Simulation summary

We ran transition-state theory on rev-vdW-DF2//r2SCAN+rVV10 (no better than guessing on published processes) on the initial uptake of HfCl4 with no inhibitor on Ir(111) (clean) vs. a-SiO₂ (4.1 OH nm⁻²) (precursor pressure at the surface 10 Pa) (remark: this method missed its lab check on sticking probabilities; first steps on ideal surfaces, not a film's selectivity; one patch of a glass that a learned potential made; the slab has a lower form; this approach missed its lab check on selectivity; uptake on Ir(111) may be too high) and found that its log10 of the uptake rate on Ir(111) over that on SiO2 (150 °C) is 0.1.